Calculated properties

Task: estimate the HSE06 result for Pt on Mg's site in MgO [Fm-3m] (net spin 1 μB at charge -1 and 0 μB at charge -2) (remark: the carrier changes its orbital on the way; one vibration describes it poorly; from an extrapolated curve; such barriers missed their lab check, and real ones can be far lower).
Answer: classical capture barrier from the configuration-coordinate curves (hole capture at charge -2) 2.46 eV

Q: What does HSE06 give for Si on Al's site next to Y on Al's site in wurtzite AlN [P63mc] (charge 0, spin 1/2, about C1 symmetry, nucleus: N with 1 Si at 1.82 Å and 3 Al at 1.90 to 1.93 Å, 1.82 Å from the atom with the most spin)?
A: The principal ¹⁴N hyperfine value (smallest in size) is 32.0 MHz, the principal ¹⁴N hyperfine value (middle in size) is 32.2 MHz, the principal ¹⁴N hyperfine value (largest in size) is 37.1 MHz and the core-polarization part of the isotropic ¹⁴N hyperfine coupling is -0.88 MHz.

Task: estimate the r2SCAN result for a freestanding [001]-oriented nanowire, 0.63 nm in diameter, of diplatinum silicide (Pt₂Si) [I4/mmm] (12 atoms per unit cell, composition Pt₈Si₄).
Answer: share of the bulk's bonds lost in the ideal cut (bonds of up to 2.97 Å) 42 % and share of undercoordinated atoms in the ideal cut 92 %

Task: estimate the transition-state theory with Eckart tunneling on r2SCAN-D4//ωB97X-D3(BJ) result for the gas-phase reaction HfCpCl3 + Si(OH)(OSiH3)3 → Hf(OH)Cl3 + Si(OSiH3)3(cyclo[CHCHCHCHCH]) (second reactant: a molecular model of a lone silanol; surface modeled: silica) (remark: not checked against measurements; another of the model's groups binds in the highest saddle, which may lie too low).
Answer: log10 of the rate constant in cm³ molecule⁻¹ s⁻¹ (100 °C, high-pressure limit) -34.6, log10 of the rate constant in cm³ molecule⁻¹ s⁻¹ (200 °C, high-pressure limit) -31.3, log10 of the rate constant in cm³ molecule⁻¹ s⁻¹ (300 °C, high-pressure limit) -29.0 and log10 of the rate constant in cm³ molecule⁻¹ s⁻¹ (400 °C, high-pressure limit) -27.4

Task: estimate the optB88-vdW//rev-vdW-DF2 result for Rh(CH₂CHCH₂)(CO)₂* → Rh(CH₂CHCH)(CO)₂* + H* on Rh(211) already carrying 1.9 × 10¹⁴ CH₂CHCH₂/cm² (surface cell area 1.07 nm²) (remark: the same calculation in rev-vdW-DF2 missed its lab check on clean surfaces' barriers; the layer rearranges into a higher form than its reference, and a lower one may exist).
Answer: activation barrier from the adsorbed reactant 0.39 eV

Q: What does transition-state theory with Eckart tunneling on ωB97M-V//ωB97X-D3(BJ) give for the gas-phase reaction Hf(CH3O)(MeCp)2(CH3) + HOSiH2OSiH2OH → Hf(OSiH2OSiH2OH)(CH3O)(MeCp)2 + CH4 (path: direct proton transfer from the second OH; second reactant: a molecular model of a pair of neighbouring silanols; surface modeled: silica) (remark: not checked against measurements; overstated, as the saddle lies below the reactants)?
A: The log10 of the reaction probability per collision (100 °C, high-pressure limit) is -9.4, the log10 of the reaction probability per collision (200 °C, high-pressure limit) is -9.4, the log10 of the reaction probability per collision (300 °C, high-pressure limit) is -9.3 and the log10 of the reaction probability per collision (400 °C, high-pressure limit) is -9.3.

Q: What does PBEsol on r2SCAN geometries give for an interstitial iron atom (Feᵢ) in molybdenum monocarbide (MoC) [P-6m2] (remark: not checked against measurements)?
A: The solution energy (against bulk Fe) is 5.46 eV.

Task: estimate the r2SCAN+rVV10 result for a surface Si atom (bonded to 3 N, and to Cl of the adsorbate; 0.2 Å above the adsorbate-free surface's top heavy atom) beside intact adsorbed SiCl4 on beta-Si₃N₄ (10-10) (clean surface) (adsorbed at a surface density of 0.76 × 10¹⁴ per cm²) (remark: at best metastable, as a reacted form is lower).
Answer: shortest bond length Si-N 1.65 Å, longest bond length Si-N 1.67 Å and bond length Si-Cl (to the adsorbate) 2.39 Å

Task: estimate the r2SCAN+rVV10 result for HfO₂ (polar orthorhombic Pca2₁) doped with Lu on 6.25% of the cation sublattice and charge-balanced by vacancies on 1.56% of O sites (film orientation (001), biaxial strain 0%, one Hf₃₀Lu₂O₆₃ SQS, switching path: uniform, via Pbcm, oxygen through the cation planes).
Answer: volume per cation site (at the transition state) 32.62 Å³ and calculated band gap (at the transition state) 3.70 eV

Q: What does DD-PBE0 + transition-state theory with r2SCAN prefactors give for interstitial H in amorphous In-Ga-Zn oxide (In:Ga:Zn = 3:1:2) (168-atom sample no. 2) (remark: a learned potential made the glass; the activation energy is too high, to judge by measurements)?
A: The log10 of the defect's diffusivity in cm²/s (charge +1, at 100 °C) is -20.8, the log10 of the defect's diffusivity in cm²/s (charge +1, at 200 °C) is -16.6, the log10 of the defect's diffusivity in cm²/s (charge +1, at 300 °C) is -13.9 and the log10 of the defect's diffusivity in cm²/s (charge +1, at 400 °C) is -12.0.

Task: estimate the ωB97M-V//ωB97X-D3(BJ) result for gaseous Mg(OH)(dmap) (name: (1-dimethylamino-2-propoxo)(hydroxo)magnesium).
Answer: change in the cation's energy on relaxing from the neutral's geometry (the cation is rearranged) -0.67 eV

Q: What does ωB97M-V/C-PCM//B3LYP-D4 give for the aqueous HO₂⁻ etch step that breaks the Mo-O bond of the MoO₃ model cluster MoO₂(OH)-OMoO₂OH but not the etchant's O-O bond (3 additional explicit water molecules, 1 M etchant, pathway in which the metal first binds the incoming group) (remark: this method missed its lab check; includes the metal's uptake of water; the metal may hold too few waters; forms with a further bridge, which can be much lower, were left out)?
A: The Gibbs energy of the reactant complex relative to the separated reactants (25 °C) is -101.8 kJ/mol, the Gibbs energy of the first intermediate relative to the separated reactants (with the bond whole and a new group other than water on the metal, 25 °C) is -112.1 kJ/mol, the Gibbs energy of the second transition state relative to the separated reactants (H transfer, 25 °C) is -88.0 kJ/mol, the Gibbs energy of the second intermediate relative to the separated reactants (with the bond whole and a new group other than water on the metal, 25 °C) is -128.7 kJ/mol and the Gibbs energy of the third transition state relative to the separated reactants (Mo-O breaks, 25 °C) is -75.8 kJ/mol.

Q: What does BEEF-vdW on rev-vdW-DF2 geometries give for an ordered monolayer of the phosphonic acid C10H6F17O3P (R-PO(OH)2 → RPO3H* + ½ H2, R = 1H,1H,2H,2H-perfluorodecyl) on (111) face of bare nickel (areal density 3.21 nm⁻², 1-molecule supercell) (remark: not checked against measurements)?
A: The reaction energy per molecule (from the uncoated surface and the gas, negative if favourable) is -1.87 eV and the work function of the uncoated surface is 5.28 eV.

Q: What does r2SCAN+rVV10//rev-vdW-DF2 give for the reaction Ta((CH3)3CN)(N(CH3)2)3(g) + 3 [Al(CH3)2Cl]2(g) → Al3Ta(s) + 3 Al(CH3)Cl2(g) + CH3C(CH2)CH3(g) + 3 CH3NCH2(g) + 5/4 C2H4(g) + HCN(g) + 3/2 H2(g) + 11/2 CH4(g) (remark: this method missed its lab check, putting depositions too far uphill)?
A: The electronic reaction energy is 9.01 eV, the reaction free energy with each gas at 1 bar (200 °C) is 0.25 eV, the reaction free energy with each gas at 1 bar (300 °C) is -1.39 eV and the reaction free energy with each gas at 1 bar (400 °C) is -3.00 eV.

Task: estimate the r2SCAN result for an O atom (bonded to 2 In, 1 Ga and 1 Zn; 3.93 Å from the defect) at interstitial H (charge +1; as a hydroxyl; nearest metals In at 2.5 Å, Zn at 2.5 Å, In at 2.6 Å, In at 2.8 Å and In at 3.0 Å) in amorphous oxide with a metal composition of In:Ga:Zn = 4:1:1 (remark: not checked against measurements; a learned potential made the glass; without the cell's charged background, about 0.2 eV higher per unit of positive charge; with the core hole its sign may differ).
Answer: initial-state O 1s binding-energy shift (relative to its element's mean in the defect-free film) 0.16 eV and initial-state O 1s binding-energy shift (relative to the same atom without the defect) 0.16 eV

Q: What does r2SCAN ΔSCF on r2SCAN+rVV10 geometries give for a surface O atom (bonded to 3 La, and to Al of the adsorbate; 0.7 Å below the adsorbate-free surface's top heavy atom) beside the adsorbed product of the step O-H* + AlMe2(OiPr) → O-AlMe(OiPr)* + CH4 on hydroxylated (0001) slab of hexagonal La₂O₃ (OH coverage: 10.0 nm⁻²) (adsorbed at a surface density of 0.83 × 10¹⁴ per cm²) (remark: its lab check passed, but had no case like this; one of several forms of this termination; the surface is metastable, as it has a lower form; the substrate's O line converged slowly; the product may have lower forms)?
A: The initial-state part of the O 1s shift (relative to the substrate's own line) is 0.13 eV.